Q: What does LAK give for BaSrHfSnO6 (P42/m) (remark: doubtful)?
A: The hole mass (harmonic mean over directions) is 1.368 m_e.

Q: What does LDA give for Zn2SiGeAs4 (Pc)?
A: The hole mass (harmonic mean over directions) is 0.137 m_e.

Task: estimate the rVV10 result for SnZnO2 (P4mm, no. 99) (remark: doubtful).
Answer: hole mass (harmonic mean over directions) 1.298 m_e

Task: estimate the LDA result for Ca2NH (P-6m2, no. 187) (at 6 GPa).
Answer: hole mass (harmonic mean over directions) 1.262 m_e